ErVO3 [Pm-3m] by PBEsol -> electronic DOS in a window of about ±0.2 eV centered on the Fermi energy 1.749 states/eV per atom, spin polarization around the Fermi energy -78.98 %